First-principles data

gadolinium oxynitrate (GdO(NO3)) in No. 39, (010) surface plane | HSE06, as a correction to r2SCAN+rVV10 | ionisation energy by HSE06: 8.56 eV | electron affinity by HSE06: 3.85 eV
wurtzite-derived beryllium silicon nitride(010) surface | HSE06, as a correction to r2SCAN+rVV10 | ionisation energy by HSE06: 7.57 eV | electron affinity by HSE06 at the most stable face: 1.07 eV
CuAu-I Ga0.5Al0.5As(100) surface, against: water | HSE06, as a correction to r2SCAN+rVV10 | ionisation energy by HSE06: 5.54 eV | electron affinity by HSE06: 3.67 eV
CuIn2AsTe2(116) surface in No. 119 | HSE06, as a correction to r2SCAN+rVV10 | ionisation energy by HSE06: 5.09 eV | electron affinity by HSE06: 4.30 eV
ordered AgAlTe0.5Se1.5(001) surface in No. 5 | HSE06, as a correction to r2SCAN+rVV10 | ionisation energy by HSE06: 6.10 eV | electron affinity by HSE06: 3.90 eV
uranyl molybdate (UMoO6) in No. 14, (110) surface plane | HSE06, as a correction to r2SCAN+rVV10 (remark: about 0.9 eV less on a face of like energy) | ionisation energy by HSE06: 9.71 eV | electron affinity by HSE06: 5.55 eV
InNb3O9(10-2) surface in No. 4 | HSE06, as a correction to r2SCAN+rVV10 | ionisation energy by HSE06: 8.76 eV | electron affinity by HSE06: 4.51 eV
In2O(PO4) in No. 2, (10-2) surface plane | HSE06, as a correction to r2SCAN+rVV10 | ionisation energy by HSE06: 7.01 eV | electron affinity by HSE06: 3.56 eV
2H delafossite copper aluminum oxide(10-10) surface | HSE06, as a correction to r2SCAN+rVV10 | ionisation energy by HSE06: 5.99 eV | electron affinity by HSE06 at the most stable face: 2.47 eV
CdZn2Te2Se(010) surface in No. 9 | HSE06, as a correction to r2SCAN+rVV10 | ionisation energy by HSE06: 5.70 eV | electron affinity by HSE06 at the most stable face: 3.73 eV
kesterite Cu2ZnGeTe4(100) surface | HSE06, as a correction to r2SCAN+rVV10 (remark: a learned potential puts a cut that couldn't be used 0.13 J/m² lower) | ionisation energy by HSE06: 4.86 eV | electron affinity by HSE06 at the most stable face: 4.14 eV